Crystal; Symmetry; Method; Result
PaCe2Ca3P6; C2/m, #12; r2SCAN meta-GGA; "net magnetization 0.039 T; spin polarization P at the Fermi energy 100 %"
Fe3MnBi4O12; P1, #1; r²SCAN+U; "m*_DOS (electrons) 5.1 m0; effective density of states in the conduction band at 300 K 2.9e+20 cm^-3; CB1–CB2 separation within the CBM spin channel 0.70 eV; opposite-spin CB edge relative to the overall CB minimum 0.75 eV; hole effective mass mh* 5.8 m0; hole DOS mass mdh 5.3 m0"
Pb2I3Cl; P-3m1; r²SCAN+rVV10; V/N 41 Å^3/atom
Sr2PdSn2; C2/m; r2SCAN meta-GGA; DOS at EF 0.48 per eV per atom
Ga2RhHf2; P4/mbm, #127; r2SCAN meta-GGA; "n(Hf 5d) per atom summed over filled states 3.0; EF-referenced center of mass of the occupied Hf 5d partial DOS -2.31 eV; n(Rh 4d) per atom summed over filled states 8.2; EF-referenced center of mass of the occupied Rh 4d partial DOS -2.56 eV; n(Ga 4s) per atom summed over filled states 1.0; EF-referenced center of mass of the occupied Ga 4s partial DOS -7.22 eV"
CdCu2SrF8; I-4, #82; r2SCAN meta-GGA; V/N 13 Å^3/atom
V3OF5; C2/m, #12; r²SCAN+U; effective mass of electrons along the crystallographic c axis 0.91 m0
PaPdBa2S5; Cmc2_1, #36; r²SCAN+rVV10; V/N 25 Å^3/atom
Hg3MgTe4; I-42m, #121; r²SCAN+rVV10 shifted to the HSE06 gap; "refractive index n (λ → ∞) 3.10; electronic dielectric constant 9.58; refractive index at a wavelength of 589 nm 3.55; long-wavelength birefringence 0.014; optical birefringence at 589 nm 0.040; optical absorption edge at 1 μm⁻¹ (direct transitions only) 0.84 eV"
GaIn5S7; P2_1/m, #11; r2SCAN meta-GGA; "mean Bader basin volume V_Bader of In 17.6 Å³; mean Bader basin volume V_Bader of Ga 22.0 Å³; mean Bader basin volume V_Bader of S 26.9 Å³"
antiperovskite Pr3AlC; Pm-3m; r2SCAN meta-GGA; B0 64 GPa
LaNi2Al5; Immm; r2SCAN meta-GGA; "Re(ε) at 633 nm 4.6; optical dielectric constant (imaginary part, 633 nm) 23"